Relaxed structures from a DFT study of the P vacancy at the P core of the Lomer edge dislocation in InP (F-43m)

They can include metastable forms and reference structures, such as a clean host or a free molecule. Learned potentials proposed many of the starting structures, and made any amorphous part.

The defect in the dipole's cell (In280P279, charge -1), relaxed in r2SCAN:
559
Lattice="20.6708 -20.9767 -2.0937 20.6722 20.9767 2.0832 0 0 16.707" pbc="T T T"
In 20.735 -18.751 -0.009
P 18.771 -17.184 -0.003
P 22.888 -17.246 -0.007
In 21.269 -12.767 -0.005
In 25.404 -12.79 -0.009
In 17.202 -12.657 -0.012
In 13.128 -12.467 0.002
P 23.351 -11.254 -0.007
P 27.559 -11.329 -0.012
P 19.278 -11.209 -0.005
P 11.021 -11.111 0.004
P 15.225 -11.11 0.003
In 8.95 -6.926 0.004
In 13.087 -6.925 0.004
In 17.179 -6.842 0
In 21.191 -6.746 -0.005
In 25.349 -6.729 -0.009
In 29.582 -6.61 -0.017
In 33.785 -6.601 -0.025
P 11.019 -5.54 0.002
P 6.933 -5.44 0.001
P 15.104 -5.44 0.001
P 19.114 -5.235 -0.003
P 23.221 -5.228 -0.006
P 27.396 -5.167 -0.01
P 35.954 -5.129 -0.029
P 31.682 -5.005 -0.023
In 9.653 -1.231 -0.001
In 12.389 -1.23 0.002
In 5.745 -0.851 -0.001
In 1.617 -0.768 -0.003
In 16.297 -0.848 -0.004
In 20.428 -0.769 -0.005
In 24.591 -0.743 -0.007
In 38.796 -0.726 -0.021
In 28.868 -0.538 -0.005
P 33.983 -1.863 1.862
In 29.896 2.592 1.934
In 36.052 -3.512 1.987
In 31.687 -3.377 2.022
P 20.242 -20.2 2.075
In 23.138 -15.775 2.083
In 19.024 -15.736 2.089
P 25.292 -14.299 2.08
P 21.126 -14.24 2.085
P 17.136 -14.073 2.092
In 19.288 -9.763 2.085
In 23.362 -9.754 2.082
In 27.552 -9.775 2.075
In 31.693 -9.777 2.069
In 11.018 -9.708 2.093
In 15.21 -9.708 2.093
P 8.922 -8.334 2.092
P 13.115 -8.334 2.092
P 17.262 -8.264 2.09
P 21.304 -8.225 2.084
P 25.445 -8.249 2.08
P 29.621 -8.178 2.068
In 11.018 -4.133 2.092
In 7.063 -4.025 2.092
In 14.974 -4.024 2.092
In 18.883 -3.773 2.087
In 22.995 -3.746 2.086
In 27.242 -3.651 2.079
P 9.069 -2.581 2.088
P 12.968 -2.582 2.091
P 5.258 -2.283 2.087
P 16.777 -2.282 2.084
P 20.86 -2.223 2.082
P 25.012 -2.209 2.079
P 38.355 -2.186 2.059
P 29.301 -2.089 2.054
In 8.513 2.013 2.086
In 13.532 2.015 2.084
In 4.233 2.188 2.087
In 17.815 2.189 2.084
In 21.988 2.222 2.085
In 26.074 2.266 2.075
In 37.354 2.254 2.066
P 11.022 3.222 2.083
P 6.475 3.622 2.084
P 15.572 3.622 2.082
P 19.833 3.729 2.082
P 23.958 3.78 2.086
P 27.841 4.029 2.084
P 35.645 4.09 2.074
P 31.611 4.415 2.063
In 8.949 8.03 2.081
In 13.098 8.031 2.078
In 17.311 8.191 2.078
In 21.445 8.213 2.081
In 25.511 8.316 2.084
In 29.597 8.492 2.072
P 11.023 9.63 2.077
P 15.156 9.652 2.075
P 19.361 9.731 2.079
P 23.438 9.769 2.083
P 27.498 9.854 2.084
In 25.531 14.133 2.085
In 21.513 14.238 2.08
In 17.341 14.28 2.074
P 23.596 15.742 2.082
P 19.482 15.76 2.076
In 33.51 2.927 2.401
In 29.59 -6.606 4.145
In 33.795 -6.591 4.136
P 35.944 -5.085 4.087
P 31.693 -4.991 4.107
In 34.438 -0.652 4.086
In 20.707 -18.76 4.168
P 22.866 -17.254 4.168
P 18.731 -17.207 4.17
In 21.265 -12.77 4.175
In 25.402 -12.791 4.168
In 17.205 -12.649 4.189
In 13.119 -12.479 4.179
P 23.348 -11.256 4.171
P 27.557 -11.33 4.163
P 19.28 -11.205 4.178
P 11.019 -11.114 4.182
P 15.216 -11.118 4.179
In 8.95 -6.932 4.184
In 13.085 -6.931 4.183
In 17.177 -6.846 4.182
In 21.189 -6.748 4.175
In 25.351 -6.73 4.17
P 11.018 -5.544 4.18
P 6.934 -5.444 4.18
P 15.102 -5.444 4.18
P 19.112 -5.237 4.176
P 23.222 -5.231 4.174
P 27.4 -5.166 4.167
In 9.65 -1.226 4.174
In 12.389 -1.226 4.178
In 1.574 -0.766 4.17
In 5.727 -0.849 4.174
In 16.312 -0.847 4.172
In 20.464 -0.766 4.17
In 24.674 -0.732 4.164
In 28.951 -0.651 4.157
In 38.706 -0.722 4.151
P 7.938 0.62 4.173
P 14.102 0.621 4.172
P 3.761 0.74 4.173
P 18.279 0.741 4.17
P 22.468 0.772 4.17
P 26.68 0.835 4.165
P 36.695 0.848 4.152
P 32.764 1.334 4.225
P 30.546 1.388 4.176
In 11.023 4.819 4.171
In 6.663 5.115 4.173
In 15.383 5.116 4.17
In 19.579 5.204 4.171
In 23.699 5.241 4.173
In 27.699 5.47 4.157
In 35.714 5.52 4.187
In 31.674 5.79 4.161
P 8.925 6.461 4.17
P 13.12 6.462 4.167
P 17.425 6.68 4.168
P 21.592 6.738 4.171
P 25.604 6.88 4.171
P 29.581 7.117 4.176
P 33.784 7.104 4.167
In 15.156 11.21 4.16
In 19.341 11.237 4.165
In 23.42 11.217 4.171
In 27.505 11.26 4.173
P 17.254 12.749 4.157
P 25.453 12.708 4.173
P 13.087 12.807 4.155
P 21.404 12.758 4.168
In 19.698 17.243 4.167
In 23.822 17.203 4.174
P 21.845 18.754 4.165
In 27.555 -9.775 6.248
In 31.695 -9.776 6.241
P 29.624 -8.176 6.235
In 36.117 -3.641 6.221
In 31.686 -3.489 6.225
P 38.343 -2.195 6.241
P 34.02 -2.09 6.202
P 15.156 9.653 6.249
In 17.325 14.3 6.225
P 20.235 -20.206 6.256
In 23.128 -15.779 6.257
In 19.002 -15.747 6.262
P 21.111 -14.25 6.259
P 25.285 -14.302 6.255
P 17.11 -14.092 6.27
In 19.286 -9.763 6.27
In 23.362 -9.753 6.258
In 11.018 -9.72 6.279
In 15.201 -9.722 6.276
P 8.925 -8.341 6.273
P 13.112 -8.34 6.271
P 17.254 -8.273 6.268
P 21.303 -8.226 6.264
P 25.447 -8.249 6.257
In 11.02 -4.131 6.266
In 7.064 -4.022 6.266
In 14.976 -4.021 6.266
In 18.89 -3.768 6.261
In 23.008 -3.738 6.258
In 27.255 -3.653 6.254
P 9.07 -2.579 6.263
P 12.969 -2.579 6.266
P 5.258 -2.282 6.263
P 16.782 -2.281 6.261
P 20.871 -2.221 6.259
P 25.034 -2.203 6.257
P 29.353 -2.104 6.255
In 8.505 2.012 6.261
In 13.537 2.013 6.26
In 4.216 2.185 6.262
In 17.825 2.187 6.259
In 22.003 2.218 6.259
In 26.095 2.247 6.257
In 37.286 2.249 6.253
In 29.909 2.758 6.273
In 33.457 2.759 6.319
P 11.021 3.219 6.259
P 6.464 3.619 6.26
P 15.578 3.621 6.258
P 19.845 3.725 6.258
P 23.977 3.771 6.26
P 27.801 4.069 6.269
P 35.571 4.065 6.261
P 31.686 4.474 6.279
In 8.948 8.029 6.257
In 13.098 8.031 6.254
In 17.31 8.191 6.254
In 21.445 8.214 6.259
In 25.511 8.315 6.26
In 29.587 8.502 6.275
P 11.022 9.63 6.251
P 19.361 9.731 6.253
P 23.437 9.769 6.26
P 27.49 9.861 6.267
In 25.536 14.123 6.268
In 21.514 14.236 6.258
P 23.6 15.735 6.261
P 19.482 15.759 6.254
In 20.705 -18.759 8.347
P 22.867 -17.254 8.345
P 18.728 -17.212 8.348
In 21.265 -12.768 8.343
In 25.404 -12.79 8.341
P 23.348 -11.257 8.343
P 27.559 -11.328 8.337
In 21.195 -6.742 8.349
In 25.354 -6.727 8.344
In 29.581 -6.632 8.331
In 33.801 -6.628 8.325
P 19.115 -5.234 8.349
P 23.228 -5.224 8.347
P 27.408 -5.166 8.342
P 35.971 -5.155 8.314
P 31.689 -5.041 8.319
In 1.571 -0.765 8.35
In 16.315 -0.846 8.349
In 20.47 -0.766 8.348
In 24.68 -0.734 8.348
In 38.7 -0.731 8.336
In 28.961 -0.642 8.349
In 34.42 -0.641 8.306
P 14.104 0.62 8.349
P 18.283 0.74 8.347
P 22.475 0.771 8.348
P 36.688 0.834 8.34
In 11.022 4.818 8.346
In 6.658 5.114 8.348
In 15.386 5.116 8.346
In 19.584 5.202 8.346
In 23.706 5.235 8.35
P 8.923 6.46 8.345
P 13.122 6.462 8.343
P 17.428 6.68 8.343
P 21.597 6.735 8.346
In 15.16 11.212 8.332
In 19.339 11.243 8.334
P 13.092 12.81 8.319
P 17.253 12.76 8.316
P 21.408 12.756 8.346
In 19.7 17.248 8.341
In 23.821 17.207 8.346
P 21.842 18.757 8.343
In 17.193 -12.669 8.368
In 13.117 -12.494 8.389
P 19.269 -11.217 8.354
P 11.022 -11.121 8.371
P 15.213 -11.126 8.366
In 8.952 -6.927 8.358
In 13.088 -6.927 8.356
In 17.18 -6.842 8.352
P 11.02 -5.54 8.354
P 6.935 -5.441 8.354
P 15.105 -5.44 8.354
In 9.651 -1.226 8.351
In 12.39 -1.226 8.355
In 5.726 -0.848 8.351
P 7.937 0.62 8.35
P 3.758 0.739 8.351
P 26.69 0.831 8.35
P 30.57 1.381 8.37
P 32.799 1.372 8.393
In 27.694 5.492 8.365
In 35.684 5.489 8.364
In 31.691 5.806 8.389
P 25.597 6.889 8.355
P 29.589 7.119 8.372
P 33.794 7.12 8.361
In 23.425 11.214 8.35
In 27.515 11.243 8.373
P 25.463 12.697 8.358
P 20.241 -20.204 10.434
In 23.139 -15.774 10.429
In 19.022 -15.73 10.424
P 25.294 -14.298 10.429
P 21.127 -14.239 10.429
In 19.289 -9.764 10.437
In 23.363 -9.755 10.431
In 27.553 -9.779 10.428
In 31.694 -9.78 10.424
In 15.211 -9.709 10.445
P 8.924 -8.333 10.447
P 13.118 -8.332 10.446
P 17.263 -8.265 10.44
P 21.305 -8.226 10.434
P 25.447 -8.25 10.43
P 29.622 -8.183 10.426
In 11.02 -4.13 10.442
In 7.065 -4.021 10.441
In 14.977 -4.021 10.441
In 18.891 -3.769 10.437
In 23.009 -3.737 10.436
In 27.256 -3.655 10.434
In 36.124 -3.651 10.412
In 31.683 -3.5 10.414
P 9.071 -2.578 10.44
P 12.97 -2.579 10.443
P 5.258 -2.282 10.44
P 16.783 -2.281 10.438
P 20.871 -2.222 10.437
P 25.036 -2.204 10.438
P 38.343 -2.196 10.427
P 29.354 -2.111 10.433
P 34.019 -2.121 10.383
In 8.506 2.012 10.438
In 13.537 2.014 10.437
In 4.217 2.185 10.44
In 17.826 2.187 10.435
In 22.005 2.218 10.437
In 26.098 2.247 10.447
P 11.022 3.22 10.435
P 6.465 3.619 10.437
P 15.579 3.621 10.434
P 19.846 3.726 10.434
P 23.979 3.77 10.438
P 35.569 4.056 10.45
In 8.95 8.031 10.431
In 13.1 8.034 10.429
In 17.313 8.194 10.429
In 21.446 8.216 10.432
P 11.024 9.634 10.426
P 15.158 9.657 10.424
P 19.361 9.737 10.425
P 23.443 9.767 10.439
In 25.533 14.132 10.438
In 21.516 14.239 10.433
In 17.354 14.26 10.419
P 23.598 15.742 10.434
P 19.483 15.76 10.429
P 17.103 -14.109 10.451
In 11.021 -9.707 10.453
In 37.278 2.239 10.451
In 29.92 2.742 10.489
In 33.459 2.742 10.515
P 27.812 4.06 10.452
P 31.691 4.462 10.486
In 25.517 8.314 10.451
In 29.616 8.455 10.502
P 27.519 9.831 10.463
In 20.739 -18.753 12.514
P 18.784 -17.181 12.512
P 22.892 -17.247 12.519
In 21.269 -12.768 12.521
In 25.405 -12.79 12.519
In 17.207 -12.661 12.527
In 13.129 -12.468 12.538
P 23.351 -11.255 12.52
P 27.56 -11.329 12.518
P 19.279 -11.209 12.526
P 11.021 -11.112 12.539
P 15.229 -11.112 12.534
In 8.951 -6.925 12.534
In 13.089 -6.924 12.532
In 17.18 -6.842 12.529
In 21.191 -6.747 12.522
In 25.352 -6.73 12.519
In 29.583 -6.621 12.516
In 33.796 -6.609 12.512
P 11.02 -5.539 12.531
P 6.934 -5.44 12.53
P 15.106 -5.44 12.53
P 19.115 -5.235 12.525
P 23.223 -5.231 12.52
P 27.401 -5.168 12.52
P 35.962 -5.13 12.524
P 31.686 -5.02 12.523
In 9.651 -1.226 12.528
In 12.39 -1.226 12.532
In 1.573 -0.765 12.529
In 5.728 -0.848 12.529
In 16.313 -0.847 12.526
In 20.465 -0.766 12.527
In 24.676 -0.731 12.531
In 28.965 -0.651 12.537
In 34.381 -0.665 12.482
In 38.691 -0.717 12.521
P 7.939 0.62 12.527
P 14.103 0.621 12.526
P 3.762 0.74 12.528
P 18.279 0.741 12.524
P 22.469 0.771 12.525
P 26.684 0.829 12.533
P 36.682 0.839 12.54
In 11.025 4.821 12.521
In 6.665 5.116 12.523
In 15.386 5.118 12.521
In 19.584 5.205 12.521
In 23.709 5.241 12.524
P 8.927 6.463 12.52
P 13.123 6.464 12.518
P 17.428 6.683 12.518
P 21.599 6.739 12.52
P 25.619 6.875 12.536
In 15.161 11.207 12.516
In 19.343 11.235 12.519
In 23.422 11.217 12.525
In 27.506 11.262 12.533
P 17.259 12.748 12.517
P 25.454 12.709 12.526
P 13.092 12.802 12.516
P 21.406 12.757 12.52
In 19.7 17.247 12.519
In 23.822 17.208 12.523
P 21.842 18.756 12.521
P 30.57 1.362 12.572
P 32.789 1.353 12.589
In 27.718 5.469 12.562
In 35.679 5.451 12.571
P 29.664 7.038 12.586
P 33.789 7.085 12.557
In 31.753 5.657 12.681
P 20.307 -20.194 14.607
In 23.142 -15.774 14.609
In 19.025 -15.729 14.606
P 25.295 -14.298 14.609
P 21.13 -14.237 14.612
P 17.113 -14.098 14.613
In 19.291 -9.762 14.614
In 23.363 -9.754 14.61
In 27.553 -9.776 14.607
In 31.692 -9.778 14.602
In 11.021 -9.704 14.623
In 15.211 -9.706 14.62
P 8.923 -8.332 14.623
P 13.118 -8.331 14.622
P 17.264 -8.263 14.618
P 21.306 -8.224 14.612
P 25.446 -8.249 14.609
P 29.621 -8.179 14.605
In 11.019 -4.13 14.62
In 7.064 -4.023 14.618
In 14.975 -4.022 14.619
In 18.885 -3.772 14.614
In 22.997 -3.746 14.609
In 27.247 -3.649 14.61
In 36.087 -3.582 14.613
In 31.678 -3.428 14.606
P 9.07 -2.579 14.616
P 12.969 -2.58 14.62
P 5.259 -2.282 14.618
P 16.779 -2.281 14.615
P 20.862 -2.223 14.615
P 25.014 -2.211 14.615
P 38.355 -2.194 14.606
P 29.311 -2.093 14.638
P 34.004 -2.017 14.638
In 8.515 2.013 14.614
In 13.534 2.015 14.612
In 4.236 2.188 14.613
In 17.819 2.19 14.61
In 21.997 2.224 14.609
In 26.093 2.266 14.621
In 37.339 2.309 14.617
P 11.024 3.222 14.611
P 6.478 3.623 14.613
P 15.575 3.623 14.61
P 19.838 3.729 14.61
P 23.971 3.778 14.611
P 27.863 4.025 14.634
P 35.494 3.982 14.62
In 8.95 8.03 14.61
In 13.099 8.032 14.608
In 17.312 8.191 14.608
In 21.447 8.213 14.61
In 25.513 8.315 14.619
In 29.593 8.49 14.63
P 11.024 9.631 14.607
P 15.157 9.653 14.606
P 19.363 9.731 14.608
P 23.439 9.768 14.614
P 27.498 9.854 14.62
In 25.532 14.133 14.614
In 21.515 14.236 14.609
In 17.342 14.274 14.609
P 23.597 15.741 14.61
P 19.483 15.756 14.604
P 31.847 4.216 14.734
In 29.936 2.62 14.796
In 33.541 2.323 14.958
In 34.331 -0.101 16.473
In 35.687 5.478 16.635
P 7.949 0.622 16.703
P 14.094 0.622 16.703
P 3.79 0.743 16.704
P 18.256 0.743 16.701
P 22.416 0.775 16.701
P 26.557 0.822 16.703
P 36.863 0.867 16.689
P 30.689 1.161 16.732
In 11.024 4.819 16.7
In 6.666 5.116 16.702
In 15.384 5.117 16.699
In 19.581 5.204 16.699
In 23.704 5.241 16.701
In 27.699 5.465 16.709
In 31.724 5.76 16.669
P 8.927 6.462 16.699
P 13.122 6.462 16.697
P 17.426 6.681 16.697
P 21.595 6.738 16.699
P 25.609 6.881 16.706
P 29.614 7.079 16.704
P 33.801 7.116 16.71
In 15.158 11.209 16.695
In 19.342 11.236 16.697
In 23.421 11.217 16.701
In 27.504 11.264 16.705
P 17.256 12.748 16.696
P 25.452 12.71 16.703
P 13.088 12.804 16.693
P 21.405 12.758 16.698
In 19.701 17.243 16.691
In 23.823 17.206 16.699
P 21.846 18.756 16.701
